| compound | space group | system | method | result |
|---|---|---|---|---|
| niobium dicarbide | P6/mmm, hexagonal | - | PBEsol | density of electronic states g(E) within roughly 0.2 eV on either side of the Fermi level 0.450 states/eV per atom; Fermi-surface average of vF 8.198 10⁵ m/s; Drude plasma energy ħω_p averaged over directions 10.30 eV; in-plane Drude plasma frequency 10.17 eV; Drude plasma energy ħω_p along the c axis 10.55 eV; directionally averaged resistivity–mean free path product 4.206 10⁻¹⁶ Ω m² |
| AlBNAs | P3m1, trigonal | - | r2SCAN | density of electronic states g(E) within roughly 0.2 eV on either side of the Fermi level 0.098 states/eV per atom |
| TaSiC2 | P3m1, trigonal | under uniaxial strain of -2.4% in the [0001] direction | PBEsol | density of electronic states g(E) within roughly 0.2 eV on either side of the Fermi level 0.244 states/eV per atom; energy relative to the unstrained structure 7.334 meV atom⁻¹; stress along the uniaxial loading direction (positive for tension) -7.978 GPa |
| rock-salt gallium arsenide | Fm-3m, cubic | - | revPBE+D3(BJ) | density of electronic states g(E) within roughly 0.2 eV on either side of the Fermi level 0.538 states/eV per atom; Fermi-surface average of vF 9.497 10⁵ m/s |